Calculated properties

The reaction Si-O + H2O → Si-OH + H-O of one molecule with one Si-O bond in amorphous Al2SiO5 (at one 1.61 Å bond picked for a low transition state, with the attacked Si bonded to 4 O, and the leaving O to 1 Si and 1 Al at an angle of 122° to the bond) was studied in transition-state theory on r2SCAN+rVV10 (remark: not checked against measurements; a learned potential made the glass; other bonds change too; includes the molecule's move from another atom, where it may react more easily; the attacked bond doesn't fully break; no tunnelling or back reaction), where its base-10 logarithm of the ZPE-inclusive rate prefactor in s⁻¹ at 25 °C equals 14.8, its base-10 logarithm of the ZPE-inclusive rate prefactor in s⁻¹ at 400 °C equals 13.8 and its base-10 logarithm of the ZPE-inclusive rate prefactor in s⁻¹ at 900 °C equals 13.6.
Within transition-state theory on r2SCAN+rVV10, the reaction P=O + H2O → P(OH)-OH of one molecule with one P=O bond in Si28B6P4O75 model of BPSG with three B and two P for every 14 Si (at one 1.46 Å bond picked for a low product, with the attacked P bonded to 4 O, and the double bond's O to 1 P) (remark: not checked against measurements; the glass is a bond-switching model; other bonds change too; includes the molecule's move from another atom, where it may react more easily; no tunnelling or back reaction) is found to have a base-10 logarithm of the ZPE-inclusive rate prefactor in s⁻¹ at 25 °C of 14.8, a log10 of the rate constant in s⁻¹ from the pre-reaction complex at 400 °C of -4.3, a base-10 logarithm of the ZPE-inclusive rate prefactor in s⁻¹ at 400 °C of 14.0, a log10 of the rate constant in s⁻¹ from the pre-reaction complex at 900 °C of 3.3 and a base-10 logarithm of the ZPE-inclusive rate prefactor in s⁻¹ at 900 °C of 13.8.
The reaction Si-H + HF → Si-F + H2 of one molecule with one Si-H bond in a-SiCN:H with 21 at.% H (modeled as Si46N32C26H28) (attack at Si bearing 1 H, 1 N and 2 C, leaving H attached to 1 Si, at one 1.49 Å bond selected for a low-energy TS) was studied in transition-state theory on r2SCAN+rVV10 (remark: not checked against measurements; the glass is a bond-switching model; other bonds change too; the highest of 2 saddles; a higher saddle may lie on the way; no tunnelling or back reaction), where its base-10 logarithm of the ZPE-inclusive rate prefactor in s⁻¹ at 25 °C equals 13.7, its base-10 logarithm of the ZPE-inclusive rate prefactor in s⁻¹ at 400 °C equals 13.2 and its base-10 logarithm of the ZPE-inclusive rate prefactor in s⁻¹ at 900 °C equals 13.1.
Within transition-state theory on r2SCAN+rVV10, the reaction Si-N + H2S → Si-SH + H-N of one molecule with one Si-N bond in a-SiCN:H with 39 at.% H (modeled as Si36N22C28H54) (one representative 1.75 Å bond, attacked Si coordinated by 1 N and 3 C, leaving N by 3 Si at 119° and 143° to that bond) (remark: not checked against measurements; the glass is a bond-switching model; no tunnelling or back reaction) is found to have a base-10 logarithm of the ZPE-inclusive rate prefactor in s⁻¹ at 25 °C of 13.2, a log10 of the rate constant in s⁻¹ from the pre-reaction complex at 400 °C of -4.0, a reaction rate per bond at 400 °C in equilibrium with a gas reservoir at 1 bar (log10 of the value in s⁻¹) of -10.4, a base-10 logarithm of the ZPE-inclusive rate prefactor in s⁻¹ at 400 °C of 12.5, a log10 of the rate constant in s⁻¹ from the pre-reaction complex at 900 °C of 2.8 and a reaction rate per bond at 900 °C in equilibrium with a gas reservoir at 1 bar (log10 of the value in s⁻¹) of -3.8.
Within transition-state theory on r2SCAN+rVV10, the reaction Ge-S + HF → Ge-F + H-S of one molecule with one Ge-S bond in amorphous GeS2 (at one 2.26 Å bond picked as typical, with the attacked Ge bonded to 4 S, and the leaving S to 2 Ge at an angle of 82° to the bond) (remark: not checked against measurements; a learned potential made the glass; no tunnelling or back reaction) is found to have a base-10 logarithm of the ZPE-inclusive rate prefactor in s⁻¹ at 25 °C of 14.2, a log10 of the rate constant in s⁻¹ from the pre-reaction complex at 400 °C of 5.9, a reaction rate per bond at 400 °C in equilibrium with a gas reservoir at 1 bar (log10 of the value in s⁻¹) of -1.3, a base-10 logarithm of the ZPE-inclusive rate prefactor in s⁻¹ at 400 °C of 13.3, a log10 of the rate constant in s⁻¹ from the pre-reaction complex at 900 °C of 8.7 and a reaction rate per bond at 900 °C in equilibrium with a gas reservoir at 1 bar (log10 of the value in s⁻¹) of 1.8.
Within transition-state theory on r2SCAN+rVV10, the reaction Si-O + HCl → Si-Cl + H-O of one molecule with one Si-O bond in porous OSG (SiCOH) network of composition Si27C18O45H54 with three Si atoms for every two methyl groups (at one 1.63 Å bond selected for a low product energy, attacked Si coordinated by 3 O and 1 C, leaving O by 2 Si, Si–O–Si angle 151°) (remark: not checked against measurements; the glass is a bond-switching model; rough, as the saddle's unstable mode wasn't resolved; no tunnelling or back reaction) is found to have a base-10 logarithm of the ZPE-inclusive rate prefactor in s⁻¹ at 900 °C of 11.3.
Within transition-state theory on r2SCAN+rVV10, the reaction Si-O + H2 → Si-H + H-O of one molecule with one Si-O bond in FSG (SiOF) with 7 at.% F (modeled as Si36F8O68) (one bond chosen for product stability, 1.63 Å long, coordination 4 O at the attacked Si and 2 Si at the leaving O, angle at that O 123°) (remark: not checked against measurements; the glass is a bond-switching model; no tunnelling or back reaction) is found to have a base-10 logarithm of the ZPE-inclusive rate prefactor in s⁻¹ at 900 °C of 11.4.
The reaction Si-H + H2O → Si-OH + H2 of one molecule with one Si-H bond in hydrogenated amorphous silicon (a-Si:H) containing 10% hydrogen (H12Si108 supercell) (at one 1.5 Å bond picked for a low transition state, with the attacked Si bonded to H at 1.50, Si at 2.30, Si at 2.32 and Si at 2.32 Å, and the leaving H to 1 Si) was studied in transition-state theory on r2SCAN+rVV10 (remark: not checked against measurements; a learned potential made the glass; no tunnelling or back reaction), where its base-10 logarithm of the ZPE-inclusive rate prefactor in s⁻¹ at 25 °C equals 12.5, its log10 of the rate constant in s⁻¹ from the pre-reaction complex at 400 °C equals -0.9, its base-10 logarithm of the ZPE-inclusive rate prefactor in s⁻¹ at 400 °C equals 11.1, its log10 of the rate constant in s⁻¹ from the pre-reaction complex at 900 °C equals 3.8 and its base-10 logarithm of the ZPE-inclusive rate prefactor in s⁻¹ at 900 °C equals 10.7.
Within transition-state theory on r2SCAN+rVV10, the reaction Si-O + H2O → Si-OH + H-O of one molecule with one Si-O bond in amorphous-phase Na2Si2O5 (for cleavage of an individual 1.57 Å Si–O bond chosen for a low-lying transition state, target Si bearing 4 O, departing O shared by 1 Si and 3 Na at 92°, 100° and 147° to that bond) (remark: not checked against measurements; a learned potential made the glass; other bonds change too; includes the molecule's move from another atom, where it may react more easily; the attacked bond doesn't fully break; no tunnelling or back reaction) is found to have a base-10 logarithm of the ZPE-inclusive rate prefactor in s⁻¹ at 25 °C of 14.6, a base-10 logarithm of the ZPE-inclusive rate prefactor in s⁻¹ at 400 °C of 13.7 and a base-10 logarithm of the ZPE-inclusive rate prefactor in s⁻¹ at 900 °C of 13.4.
Within transition-state theory on r2SCAN+rVV10, the reaction Si-CH3 + NH3 → Si-NH2 + CH4 of one molecule with one Si-CH3 bond in organosilicate glass (SiCOH) with one methyl group to three Si (modelled as Si30C10O55H30) (at one 1.84 Å bond picked for a low transition state, with the attacked Si bonded to 3 O and 1 C, and the leaving C to 3 H and 1 Si at angles of 107°, 113° and 114° to the bond) (remark: not checked against measurements; the glass is a bond-switching model; no tunnelling or back reaction) is found to have a base-10 logarithm of the ZPE-inclusive rate prefactor in s⁻¹ at 25 °C of 14.3, a log10 of the rate constant in s⁻¹ from the pre-reaction complex at 400 °C of -1.1, a reaction rate per bond at 400 °C in equilibrium with a gas reservoir at 1 bar (log10 of the value in s⁻¹) of -8.1, a base-10 logarithm of the ZPE-inclusive rate prefactor in s⁻¹ at 400 °C of 13.1, a log10 of the rate constant in s⁻¹ from the pre-reaction complex at 900 °C of 4.6 and a reaction rate per bond at 900 °C in equilibrium with a gas reservoir at 1 bar (log10 of the value in s⁻¹) of -2.1.
The reaction Mg-O + H2O → Mg-OH + H-O of one molecule with one Mg-O bond in amorphous-phase MgAl2O4 (at one 2.14 Å bond picked for a low product, with the attacked Mg bonded to 5 O, and the leaving O to 2 Al and 2 Mg at angles of 106°, 116° and 130° to the bond) was studied in transition-state theory on r2SCAN+rVV10 (remark: not checked against measurements; a learned potential made the glass; other bonds change too; no tunnelling or back reaction), where its base-10 logarithm of the ZPE-inclusive rate prefactor in s⁻¹ at 25 °C equals 12.7, its base-10 logarithm of the ZPE-inclusive rate prefactor in s⁻¹ at 400 °C equals 12.9 and its base-10 logarithm of the ZPE-inclusive rate prefactor in s⁻¹ at 900 °C equals 13.0.
Within transition-state theory on r2SCAN+rVV10, the reaction Si-O + HF → Si-F + H-O of one molecule with one Si-O bond in amorphous Hf2Si2O5N2 (at one 1.68 Å bond picked as typical, with the attacked Si bonded to 2 O and 2 N, and the leaving O to 1 Si and 2 Hf at angles of 92° and 127° to the bond) (remark: not checked against measurements; a learned potential made the glass; other bonds change too; the highest of 2 saddles; the attacked bond doesn't fully break; a higher saddle may lie on the way; no tunnelling or back reaction) is found to have a base-10 logarithm of the ZPE-inclusive rate prefactor in s⁻¹ at 25 °C of 14.0, a base-10 logarithm of the ZPE-inclusive rate prefactor in s⁻¹ at 400 °C of 13.5 and a base-10 logarithm of the ZPE-inclusive rate prefactor in s⁻¹ at 900 °C of 13.4.
Within transition-state theory on r2SCAN+rVV10, the reaction Si-Si + HCl → Si-Cl + H-Si of one molecule with one Si-Si bond in hydrogenated amorphous silicon carbide (SiC:H) with 42% H (modelled as Si40C44H60) (at one 2.28 Å bond picked for a low transition state, with the attacked Si bonded to 2 C and 2 Si, and the leaving Si to 3 C and 1 Si at angles of 103°, 112° and 117° to the bond) (remark: not checked against measurements; the glass is a bond-switching model; other bonds change too; no tunnelling or back reaction) is found to have a base-10 logarithm of the ZPE-inclusive rate prefactor in s⁻¹ at 900 °C of 12.8.
The reaction Si-O + HF → Si-F + H-O of one molecule with one Si-O bond in amorphous SiO2 structure of typical density obtained via bond-switching moves (scission of a representative 1.61 Å bond, with 4 O around the attacked silicon and 2 Si subtending 141° at the leaving oxygen) was studied in transition-state theory on r2SCAN+rVV10 (remark: not checked against measurements; the glass is a bond-switching model; the highest of 2 saddles; no tunnelling or back reaction), where its base-10 logarithm of the ZPE-inclusive rate prefactor in s⁻¹ at 900 °C equals 12.0.
The reaction Si-H + H2O → Si-OH + H2 of one molecule with one Si-H bond in silicon-rich a-SiN:H ([H] = 13 at.%, cell composition Si52N56H16) (at one 1.48 Å bond picked as typical, with the attacked Si bonded to 1 H, 2 N and 1 Si, and the leaving H to 1 Si) was studied in transition-state theory on r2SCAN+rVV10 (remark: not checked against measurements; the glass is a bond-switching model; no tunnelling or back reaction), where its base-10 logarithm of the ZPE-inclusive rate prefactor in s⁻¹ at 900 °C equals 12.5.
Within transition-state theory on r2SCAN+rVV10, the reaction Si-O + HF → Si-F + H-O of one molecule with one Si-O bond in amorphous-phase Si4O5N2 (at one 1.65 Å bond selected for a low product energy, attacked Si coordinated by 2 O and 2 N, leaving O by 2 Si, Si–O–Si angle 91°) (remark: not checked against measurements; a learned potential made the glass; the attacked bond doesn't fully break; no tunnelling or back reaction) is found to have a base-10 logarithm of the ZPE-inclusive rate prefactor in s⁻¹ at 25 °C of 13.3, a log10 of the rate constant in s⁻¹ from the pre-reaction complex at 400 °C of 9.5, a reaction rate per bond at 400 °C in equilibrium with a gas reservoir at 1 bar (log10 of the value in s⁻¹) of 3.0, a base-10 logarithm of the ZPE-inclusive rate prefactor in s⁻¹ at 400 °C of 13.0, a log10 of the rate constant in s⁻¹ from the pre-reaction complex at 900 °C of 10.9 and a reaction rate per bond at 900 °C in equilibrium with a gas reservoir at 1 bar (log10 of the value in s⁻¹) of 4.1.
The reaction B-N + NH3 → B-NH2 + H-N of one molecule with one B-N bond in sp²-bonded a-BN (for cleavage of one 1.48 Å bond selected for a low transition-state energy, where the attacked B has 3 N neighbors and the departing N has 3 B neighbors, with angles of 102° and 143° to the bond at that N) was studied in transition-state theory on r2SCAN+rVV10 (remark: not checked against measurements; the glass is a bond-switching model; the highest of 2 saddles; rough, as the saddle's unstable mode wasn't resolved; no tunnelling or back reaction), where its base-10 logarithm of the ZPE-inclusive rate prefactor in s⁻¹ at 25 °C equals 13.5, its log10 of the rate constant in s⁻¹ from the pre-reaction complex at 400 °C equals 11.6, its reaction rate per bond at 400 °C in equilibrium with a gas reservoir at 1 bar (log10 of the value in s⁻¹) equals 11.5, its base-10 logarithm of the ZPE-inclusive rate prefactor in s⁻¹ at 400 °C equals 13.3, its log10 of the rate constant in s⁻¹ from the pre-reaction complex at 900 °C equals 12.3 and its reaction rate per bond at 900 °C in equilibrium with a gas reservoir at 1 bar (log10 of the value in s⁻¹) equals 9.1.
The reaction Si-C + H2 → Si-H + H-C of one molecule with one Si-C bond in bridged organosilica glass (SiCOH) with 25% CH2 and 75% O bridges (simulated as Si32C16O48H32) (at one 1.88 Å Si–C linkage selected for a low-energy saddle point, target Si bonded to 1 O and 3 C, leaving C to 2 H and 2 Si, with Si–C–X angles of 107°, 108° and 117°) was studied in transition-state theory on r2SCAN+rVV10 (remark: not checked against measurements; the glass is a bond-switching model; other bonds change too; no tunnelling or back reaction), where its base-10 logarithm of the ZPE-inclusive rate prefactor in s⁻¹ at 900 °C equals 11.4.
Within transition-state theory on r2SCAN+rVV10, the reaction Sr-O + H2O → Sr-OH + H-O of one molecule with one Sr-O bond in amorphous-phase SrTiO3 (site: one bond selected for low TS energy, length: 2.76 Å, attacked Sr neighbours: 7 O, leaving O neighbours: 2 Ti + 2 Sr, angles to the bond at O: 93°, 95°, 135°) (remark: not checked against measurements; a learned potential made the glass; other bonds change too; the attacked bond doesn't fully break; no tunnelling or back reaction) is found to have a base-10 logarithm of the ZPE-inclusive rate prefactor in s⁻¹ at 25 °C of 14.7, a base-10 logarithm of the ZPE-inclusive rate prefactor in s⁻¹ at 400 °C of 13.7 and a base-10 logarithm of the ZPE-inclusive rate prefactor in s⁻¹ at 900 °C of 13.5.
The reaction Si-H + NH3 → Si-NH2 + H2 of one molecule with one Si-H bond in hydrogenated amorphous silicon nitride (SiN:H) with 20% H (modelled as Si44N62H26) (at one 1.48 Å bond picked for a low transition state, with the attacked Si bonded to H at 1.48, N at 1.72, N at 1.73 and N at 1.75 Å, and the leaving H to 1 Si) was studied in transition-state theory on r2SCAN+rVV10 (remark: not checked against measurements; the glass is a bond-switching model; the highest of 2 saddles; rough, as the saddle's unstable mode wasn't resolved; no tunnelling or back reaction), where its base-10 logarithm of the ZPE-inclusive rate prefactor in s⁻¹ at 25 °C equals 13.3, its log10 of the rate constant in s⁻¹ from the pre-reaction complex at 400 °C equals 7.9, its reaction rate per bond at 400 °C in equilibrium with a gas reservoir at 1 bar (log10 of the value in s⁻¹) equals -3.1, its base-10 logarithm of the ZPE-inclusive rate prefactor in s⁻¹ at 400 °C equals 12.8, its log10 of the rate constant in s⁻¹ from the pre-reaction complex at 900 °C equals 9.8 and its reaction rate per bond at 900 °C in equilibrium with a gas reservoir at 1 bar (log10 of the value in s⁻¹) equals 0.1.
The reaction Si-CH3 + H2O → Si-OH + CH4 of one molecule with one Si-CH3 bond in amorphous carbon-doped silicon oxide (SiCOH) with a methyl/Si molar ratio of unity (represented by Si22C22O33H66) (attack on Si bonded to 3 O and 1 C, cleaving one typical 1.84 Å bond to C that carries 3 H and 1 Si, at 109°, 112° and 112° to that bond) was studied in transition-state theory on r2SCAN+rVV10 (remark: not checked against measurements; the glass is a bond-switching model; no tunnelling or back reaction), where its base-10 logarithm of the ZPE-inclusive rate prefactor in s⁻¹ at 25 °C equals 14.5, its log10 of the rate constant in s⁻¹ from the pre-reaction complex at 400 °C equals -2.1, its reaction rate per bond at 400 °C in equilibrium with a gas reservoir at 1 bar (log10 of the value in s⁻¹) equals -7.9, its base-10 logarithm of the ZPE-inclusive rate prefactor in s⁻¹ at 400 °C equals 13.2, its log10 of the rate constant in s⁻¹ from the pre-reaction complex at 900 °C equals 4.1 and its reaction rate per bond at 900 °C in equilibrium with a gas reservoir at 1 bar (log10 of the value in s⁻¹) equals -2.3.
Within transition-state theory on r2SCAN+rVV10, the reaction Si-OH + H2O → Si-OH + H2O of one molecule with one Si-OH bond in Si36O75H6 model of amorphous SiO2 with a 1:6 OH-to-Si ratio (one bond selected for low product energy, r = 1.62 Å, CN(attacked Si) = 4 O, CN(leaving O) = 1 H + 1 Si, angle at the leaving atom 116°) (remark: not checked against measurements; the glass is a bond-switching model; leaves out any barrier to the bond's final parting; no tunnelling or back reaction) is found to have a base-10 logarithm of the ZPE-inclusive rate prefactor in s⁻¹ at 25 °C of 14.8, a log10 of the rate constant in s⁻¹ from the pre-reaction complex at 400 °C of 6.9, a reaction rate per bond at 400 °C in equilibrium with a gas reservoir at 1 bar (log10 of the value in s⁻¹) of -1.9, a base-10 logarithm of the ZPE-inclusive rate prefactor in s⁻¹ at 400 °C of 13.8, a log10 of the rate constant in s⁻¹ from the pre-reaction complex at 900 °C of 9.5 and a reaction rate per bond at 900 °C in equilibrium with a gas reservoir at 1 bar (log10 of the value in s⁻¹) of 0.8.
The reaction Si-O + HBr → Si-Br + H-O of one molecule with one Si-O bond in amorphous-phase Si2N2O (attack on Si bonded to 3 O and 1 N, cleaving one typical 1.6 Å bond to O that bridges 2 Si at 145°) was studied in transition-state theory on r2SCAN+rVV10 (remark: not checked against measurements; a learned potential made the glass; other bonds change too; the attacked bond doesn't fully break; no tunnelling or back reaction), where its base-10 logarithm of the ZPE-inclusive rate prefactor in s⁻¹ at 900 °C equals 12.8.
The reaction Si-O + NH3 → Si-NH2 + H-O of one molecule with one Si-O bond in Si42C10O64 model of amorphous silicon oxycarbide containing 9 at.% carbon and no hydrogen (one bond selected for low ETS, r = 1.67 Å, CN(attacked Si) = 4 O, CN(leaving O) = 2 Si, θ(Si–O–Si) = 158°) was studied in transition-state theory on r2SCAN+rVV10 (remark: not checked against measurements; the glass is a bond-switching model; other bonds change too; includes the molecule's move from another atom, where it may react more easily; no tunnelling or back reaction), where its base-10 logarithm of the ZPE-inclusive rate prefactor in s⁻¹ at 25 °C equals 13.1, its log10 of the rate constant in s⁻¹ from the pre-reaction complex at 400 °C equals 7.2, its base-10 logarithm of the ZPE-inclusive rate prefactor in s⁻¹ at 400 °C equals 12.8, its log10 of the rate constant in s⁻¹ from the pre-reaction complex at 900 °C equals 9.5 and its base-10 logarithm of the ZPE-inclusive rate prefactor in s⁻¹ at 900 °C equals 12.6.
Within transition-state theory on r2SCAN+rVV10, the reaction Si-C + NH3 → Si-NH2 + H-C of one molecule with one Si-C bond in a-SiOCN (11 at.% H, Si40O40N18C10H14 supercell) (at one 1.89 Å bond picked for a low transition state, with the attacked Si bonded to 2 O, 1 N and 1 C, and the leaving C to 2 H and 2 Si at angles of 101°, 111° and 118° to the bond) (remark: not checked against measurements; the glass is a bond-switching model; no tunnelling or back reaction) is found to have a base-10 logarithm of the ZPE-inclusive rate prefactor in s⁻¹ at 900 °C of 11.8.
The reaction Zr-O + H2O → Zr-OH + H-O of one molecule with one Zr-O bond in amorphous-phase ZrSiO4 (for cleavage of one 2.09 Å bond selected for a low transition-state energy, where the attacked Zr has 5 O neighbors and the departing O has 3 Zr neighbors, with angles of 98° and 149° to the bond at that O) was studied in transition-state theory on r2SCAN+rVV10 (remark: not checked against measurements; a learned potential made the glass; other bonds change too; the attacked bond doesn't fully break; no tunnelling or back reaction), where its base-10 logarithm of the ZPE-inclusive rate prefactor in s⁻¹ at 25 °C equals 14.8, its base-10 logarithm of the ZPE-inclusive rate prefactor in s⁻¹ at 400 °C equals 13.9 and its base-10 logarithm of the ZPE-inclusive rate prefactor in s⁻¹ at 900 °C equals 13.6.
The reaction B-N + H2 → B-H + H-N of one molecule with one B-N bond in a-SiBCN (8 at.% H, Si28B24N54C8H10 supercell) (at one 1.4 Å bond picked as typical, with the attacked B bonded to 2 N and 1 C, and the leaving N to 1 H, 1 B and 1 Si at angles of 120° and 123° to the bond) was studied in transition-state theory on r2SCAN+rVV10 (remark: not checked against measurements; the glass is a bond-switching model; the attacked bond doesn't fully break; no tunnelling or back reaction), where its base-10 logarithm of the ZPE-inclusive rate prefactor in s⁻¹ at 25 °C equals 10.8, its base-10 logarithm of the ZPE-inclusive rate prefactor in s⁻¹ at 400 °C equals 10.5 and its base-10 logarithm of the ZPE-inclusive rate prefactor in s⁻¹ at 900 °C equals 10.3.
The reaction As-Se + H2O → As-OH + H-Se of one molecule with one As-Se bond in amorphous-phase As2Se3 (scission of a representative 2.5 Å bond, with 3 Se around the attacked arsenic and 2 As subtending 88° at the leaving selenium) was studied in transition-state theory on r2SCAN+rVV10 (remark: not checked against measurements; a learned potential made the glass; the attacked bond doesn't fully break; no tunnelling or back reaction), where its base-10 logarithm of the ZPE-inclusive rate prefactor in s⁻¹ at 25 °C equals 14.6, its log10 of the rate constant in s⁻¹ from the pre-reaction complex at 400 °C equals 4.4, its reaction rate per bond at 400 °C in equilibrium with a gas reservoir at 1 bar (log10 of the value in s⁻¹) equals -3.7, its base-10 logarithm of the ZPE-inclusive rate prefactor in s⁻¹ at 400 °C equals 13.3, its log10 of the rate constant in s⁻¹ from the pre-reaction complex at 900 °C equals 7.8 and its reaction rate per bond at 900 °C in equilibrium with a gas reservoir at 1 bar (log10 of the value in s⁻¹) equals 0.2.
The reaction Si-O + HF → Si-F + H-O of one molecule with one Si-O bond in amorphous MgSiO3 (at one 1.7 Å bond picked as typical, with the attacked Si bonded to 4 O, and the leaving O to 2 Si and 1 Mg at angles of 110° and 111° to the bond) was studied in transition-state theory on r2SCAN+rVV10 (remark: not checked against measurements; a learned potential made the glass; other bonds change too; rough, as the saddle's unstable mode wasn't resolved; no tunnelling or back reaction), where its base-10 logarithm of the ZPE-inclusive rate prefactor in s⁻¹ at 25 °C equals 13.5, its base-10 logarithm of the ZPE-inclusive rate prefactor in s⁻¹ at 400 °C equals 13.2 and its base-10 logarithm of the ZPE-inclusive rate prefactor in s⁻¹ at 900 °C equals 13.1.
Within transition-state theory on r2SCAN+rVV10, the reaction Al-O + NH3 → Al-NH2 + H-O of one molecule with one Al-O bond in amorphous HfAl2O5 (at one 1.85 Å bond picked as typical, with the attacked Al bonded to 5 O, and the leaving O to 3 Al at angles of 100° and 131° to the bond) (remark: not checked against measurements; a learned potential made the glass; other bonds change too; includes the molecule's move from another atom, where it may react more easily; rough, as the saddle's unstable mode wasn't resolved; no tunnelling or back reaction) is found to have a base-10 logarithm of the ZPE-inclusive rate prefactor in s⁻¹ at 25 °C of 13.4, a base-10 logarithm of the ZPE-inclusive rate prefactor in s⁻¹ at 400 °C of 13.4 and a base-10 logarithm of the ZPE-inclusive rate prefactor in s⁻¹ at 900 °C of 13.4.
Within transition-state theory on r2SCAN+rVV10, the reaction Ta-O + H2O → Ta-OH + H-O of one molecule with one Ta-O bond in amorphous-phase Ta2O5 (scission of a representative 1.81 Å bond, with 5 O around the attacked tantalum and 2 Ta subtending 141° at the leaving oxygen) (remark: not checked against measurements; a learned potential made the glass; other bonds change too; includes the molecule's move from another atom, where it may react more easily; the attacked bond doesn't fully break; no tunnelling or back reaction) is found to have a base-10 logarithm of the ZPE-inclusive rate prefactor in s⁻¹ at 25 °C of 14.8, a base-10 logarithm of the ZPE-inclusive rate prefactor in s⁻¹ at 400 °C of 14.0 and a base-10 logarithm of the ZPE-inclusive rate prefactor in s⁻¹ at 900 °C of 13.8.
Within transition-state theory on r2SCAN+rVV10, the reaction Si-O + H2O → Si-OH + H-O of one molecule with one Si-O bond in phosphosilicate glass with one P to eight Si (modelled as Si32P4O74) (at one 1.62 Å bond picked for a low transition state, with the attacked Si bonded to 4 O, and the leaving O to 2 Si at an angle of 132° to the bond) (remark: not checked against measurements; the glass is a bond-switching model; no tunnelling or back reaction) is found to have a base-10 logarithm of the ZPE-inclusive rate prefactor in s⁻¹ at 900 °C of 13.5.